Calculated properties

crystal; space group; case; theory; remark; result
V3Au2(110); I4/mmm, tetragonal; 4.3 Å film; r2SCAN+SOC; -; density of states N(E) averaged over approximately EF ± 0.2 eV 0.855 states/eV per atom
Au4Al(010); Cmmm, orthorhombic; 4.9 Å film; HSE06 hybrid DFT; -; density of states N(E) averaged over approximately EF ± 0.2 eV 0.283 states/eV per atom
ordered Ba2As0.5P0.5(101); P4/mmm, tetragonal; 4.4 Å film; r2SCAN+D3(BJ); -; density of states N(E) averaged over approximately EF ± 0.2 eV 1.857 states/eV per atom
SrFeCoSi2(100); I-4m2, tetragonal; 9.9 Å film; DFT (PBEsol); -; "density of states N(E) averaged over approximately EF ± 0.2 eV 0.640 states/eV per atom; spin polarization P close to the Fermi level -11.42 %; maximum spin magnetic moment on a single atom 1.835 Bohr magnetons"
PdPt3Ge2(110); Pmc21, orthorhombic; 9.9 Å film; HSE06 hybrid DFT; -; density of states N(E) averaged over approximately EF ± 0.2 eV 0.268 states/eV per atom
Ta4Ga2C; -; thin (100)-oriented layer, about 7 Å thick (on the ordered crystal's own axes), with Zr for the outermost Ta; DFT (PBEsol); -; density of states N(E) averaged over approximately EF ± 0.2 eV 0.730 states/eV per atom
CaPtGe(001); P21/c, monoclinic; 3.5 Å film; HISS; -; density of states N(E) averaged over approximately EF ± 0.2 eV 0.237 states/eV per atom
Sc2RuCo; P4/mmm; (110) surface, 11.1 Å film; HISS; doubtful; density of states N(E) averaged over approximately EF ± 0.2 eV 0.447 states/eV per atom
CoPtCu2(110); P4mm, tetragonal; 5.6 Å film; HISS; -; "density of states N(E) averaged over approximately EF ± 0.2 eV 0.260 states/eV per atom; spin polarization P close to the Fermi level 5.18 %; maximum spin magnetic moment on a single atom 2.543 Bohr magnetons"
Pd2Au3Sn2(010); C2/m, monoclinic; 8.7 Å film; WC; doubtful; density of states N(E) averaged over approximately EF ± 0.2 eV 0.361 states/eV per atom
ScNiAl2; -; thin (001)-oriented layer, about 13 Å thick, with Sn for the outermost Al; SCAN+rVV10; doubtful: the average over energy may be far from the value at the Fermi level itself, and can even change the other way; density of states N(E) averaged over approximately EF ± 0.2 eV 0.699 states/eV per atom
Mg3Zn2Sn; P4/mmm, tetragonal; -; HSE06 hybrid DFT; -; density of states N(E) averaged over approximately EF ± 0.2 eV 0.294 states/eV per atom
CaCu4Zn2; I4/mmm; (101) surface, 11.7 Å film; HSE06 hybrid DFT; doubtful; density of states N(E) averaged over approximately EF ± 0.2 eV 0.241 states/eV per atom
HfCuZn(10-10); P-62m, hexagonal; 5.8 Å film; r2SCAN meta-GGA; -; density of states N(E) averaged over approximately EF ± 0.2 eV 0.940 states/eV per atom
SrScSn; -; (100) film, about 7 Å thick (on the ordered crystal's own axes), with Mn for the outermost Sc; HSE06 hybrid DFT; -; "density of states N(E) averaged over approximately EF ± 0.2 eV 0.206 states/eV per atom; spin polarization P close to the Fermi level 42.56 %; maximum spin magnetic moment on a single atom 4.472 Bohr magnetons"
Ti3ZnAl(001); Cmcm, orthorhombic; 7.8 Å film; MS-PBEl; -; density of states N(E) averaged over approximately EF ± 0.2 eV 1.200 states/eV per atom